{"compound": "the gas-phase dissociative electron attachment e⁻ + BHMeCl → BMeCl + H⁻", "method": "r2SCAN-D4//ωB97X-D3(BJ)", "remark": "not checked against measurements", "Eth (thermochemical, 0 K) [eV]": 3.52}
{"compound": "the gas-phase dissociative ionization e⁻ + RhI(CO)2 → RhI(CO) + CO⁺ + 2 e⁻", "method": "CCSD(T)//ωB97X-D3(BJ)", "remark": "not checked against measurements; a ground state's spin is unsure", "Eth (thermochemical, 0 K) [eV]": 16.02}
{"compound": "the gas-phase ion-pair formation e⁻ + FeI(CO) → FeI⁻ + CO⁺ + e⁻", "method": "B2GP-PLYP-D3(BJ)//ωB97X-D3(BJ)", "remark": "not checked against measurements", "Eth (thermochemical, 0 K) [eV]": 14.39}
{"compound": "gas-phase ion-pair formation e⁻ + MoO2(NMe2)2 → MoO(NMe2)2⁺ + O⁻ + e⁻", "method": "ωB97M-V//ωB97X-D3(BJ)", "remark": "not checked against measurements", "Eth (thermochemical, 0 K) [eV]": 11.35}
{"compound": "Cl⁻ formation from gaseous WF2Cl3 by electron-induced ion-pair dissociation, leaving WF2Cl2⁺", "method": "PBE0-D3(BJ)//ωB97X-D3(BJ)", "remark": "not checked against measurements", "Eth (thermochemical, 0 K) [eV]": 8.04}
{"compound": "CH3CHN⁺ (isomerized) + CH3 + 2e⁻ channel in electron-impact ionization of gas-phase NiPr", "system": "parent molecule: isopropylnitrene", "method": "CCSD(T)//ωB97X-D3(BJ)", "remark": "not checked against measurements", "Eth (thermochemical, 0 K) [eV]": 7.29}
{"compound": "gas-phase dissociative ionization e⁻ + GaMe2(CF3) → GaMe2 + CF3⁺ + 2 e⁻", "method": "PBE0-D3(BJ)//ωB97X-D3(BJ)", "remark": "not checked against measurements", "Eth (thermochemical, 0 K) [eV]": 12.20}
{"compound": "gas-phase dissociative ionization e⁻ + RhCp(NH3) → RhCp + NH3⁺ + 2 e⁻", "method": "PBE0-D3(BJ)//ωB97X-D3(BJ)", "remark": "not checked against measurements", "Eth (thermochemical, 0 K) [eV]": 11.07}